Calculated properties

Calculations on the gas-phase reaction [BMe2(vinyl)]2 → 2 BMe2(vinyl) with PBE0-D3(BJ) (remark: not checked against measurements; the dimer is a loose pair) yield a ΔH_298K of dissociation of 13.8 kJ/mol and a reaction entropy at a temperature of 298 K and a pressure of 1 bar of 158 J/(mol K).

Calculations on the gas-phase reaction [Ca(acac)2]2 → 2 Ca(acac)2 (acac: acetylacetonato) with ωB97M(2)//PBE0-D3(BJ) (remark: not checked against measurements) yield a ΔH_298K of dissociation of 177.2 kJ/mol.

Calculations on the gas-phase reaction [AlMe2Et]2 → 2 AlMe2Et with ωB97M-V//PBE0-D3(BJ) yield a ΔH_298K of dissociation of 90.3 kJ/mol, a ΔG (298 K, 1 bar) of 15 kJ/mol, a ΔG (500 K, 1 bar) of -33 kJ/mol and a ΔG (700 K, 1 bar) of -80 kJ/mol.

With ωB97M(2)//PBE0-D3(BJ), we obtain for the gas-phase reaction [GaBr]2 → 2 GaBr a ΔH_298K of dissociation of 58.6 kJ/mol.

With r²SCAN-D4//PBE0-D3(BJ), we obtain for the gas-phase reaction [PbH2]2 → 2 PbH2 (remark: not checked against measurements) a ΔH_298K of dissociation of 151.1 kJ/mol.

With r²SCAN-D4//PBE0-D3(BJ), we obtain for the gas-phase reaction [Mg(OiPr)2]2 → 2 Mg(OiPr)2 (remark: not checked against measurements) a ΔH_298K of dissociation of 296.5 kJ/mol.

Calculations on the gas-phase reaction [La(SH)3]2 → 2 La(SH)3 with r²SCAN-D4//PBE0-D3(BJ) (remark: not checked against measurements) yield a ΔH_298K of dissociation of 253.7 kJ/mol.

With PBE0-D3(BJ), we obtain for the gas-phase reaction [WMe5]2 → 2 WMe5 (remark: not checked against measurements) a ΔH_298K of dissociation of 12.9 kJ/mol and a reaction entropy at a temperature of 298 K and a pressure of 1 bar of 284 J/(mol K).

With r²SCAN+rVV10//PBE0-D3(BJ), we obtain for the gas-phase reaction W2Cl10 → 2 WCl5 (remark: not checked against measurements; spin-orbit coupling is treated only roughly; a ground state's spin is unsure) a dissociation enthalpy (T = 298 K) of 69.8 kJ/mol.

Calculations on the gas-phase reaction [MgMe2]2 → 2 MgMe2 with ωB97M-V//PBE0-D3(BJ) (remark: not checked against measurements) yield a ΔH_298K of dissociation of 98.4 kJ/mol, a ΔG (298 K, 1 bar) of 61 kJ/mol, a ΔG (500 K, 1 bar) of 33 kJ/mol and a ΔG (700 K, 1 bar) of 6 kJ/mol.

With PBE0-D3(BJ), we obtain for the gas-phase reaction [Al(NEtMe)3]2 → 2 Al(NEtMe)3 (remark: not checked against measurements) a ΔH_298K of dissociation of 208.8 kJ/mol and a reaction entropy at a temperature of 298 K and a pressure of 1 bar of 257 J/(mol K).

With r²SCAN-D4//PBE0-D3(BJ), we obtain for the gas-phase reaction [Mg(OH)2]2 → 2 Mg(OH)2 (remark: not checked against measurements) a ΔH_298K of dissociation of 290.7 kJ/mol.

Calculations on the gas-phase reaction [BEt3]2 → 2 BEt3 with ωB97M(2)//PBE0-D3(BJ) (remark: not checked against measurements; the dimer is a loose pair) yield a ΔH_298K of dissociation of 16.6 kJ/mol.

Calculations on the gas-phase reaction Sc2Br6 → 2 ScBr3 with r²SCAN+rVV10//PBE0-D3(BJ) (remark: not checked against measurements) yield a dissociation enthalpy (T = 298 K) of 194.0 kJ/mol.

With r²SCAN+rVV10//PBE0-D3(BJ), we obtain for the gas-phase reaction Cu3Cl3 → 3 CuCl (remark: not checked against measurements) a dissociation enthalpy (T = 298 K) of 606.3 kJ/mol.

Calculations on the gas-phase reaction [AgCl]2 → 2 AgCl with r²SCAN-D4//PBE0-D3(BJ) (remark: not checked against measurements) yield a ΔH_298K of dissociation of 184.5 kJ/mol.